1. Sn<sub>5</sub>SrTe<sub>6</sub> (010) (space group C2/m), 20.2 Å thick film: DFT-HSE06 computed minimum direct energy gap 0.745 eV